Calculated properties

LDA (VWN) predicts that CdCl2-type NiCl2 (R-3m, #166) (-2% (0001) biaxial strain) has a highest spin magnetic moment among all atomic sites of 1.406 μB. As measured, unstrained NiCl2 (CdCl2 type, R-3m) has an ordered moment of 2.11 μB (for Ni).
HSE03 gives Y2Mn2O7 (Fd-3m) (spins ferromagnetic) a highest spin magnetic moment among all atomic sites of 3.022 μB.
GGA-PBE predicts that spinel MnRh2O4 (sheared by +6.75% between the [001] and [110] axes) (remark: doubtful: differences from other cells or methods may come from unequal k-meshes, smearings or other settings) has a highest spin magnetic moment among all atomic sites of 3.764 μB.
GGA-PBE predicts that MgMnOSe (Pm, #6) (ε_biax = +2% in the (010) plane, all other strains zero) has a highest spin magnetic moment among all atomic sites of 3.936 μB, an E_strained − E_unstrained of 6.194 meV/atom and an average in-plane stress (σxx + σyy)/2 (tensile > 0) of 3.052 GPa.